Calculated properties

TASK run on an O vacancy with added 2 F near the interface of orthorhombic Hf0.5Zr0.5O2(100) on amorphous Al2O3, 0.0 Å into the amorphous Al2O3 from interface 1 (remark: one site in one model; a metastable level in HSE06; the glass itself may hold the carrier; includes a wider rearrangement of the stack; the same calculation in HSE06 missed its lab check) finished: transition level above valence band of orthorhombic Hf0.5Zr0.5O2 (+1/0) = 0.65 eV
DFT-r2SCAN run on V_O+NH defect near the interface of orthorhombic-phase Hf0.5Zr0.5O2(100) on amorphous SiO2, 0.3 Å into the orthorhombic Hf0.5Zr0.5O2 from interface 1 (remark: one site in one model; a metastable level in HSE06; the same calculation in HSE06 missed its lab check) finished: transition level above valence band of orthorhombic Hf0.5Zr0.5O2 (+1/0) = 0.46 eV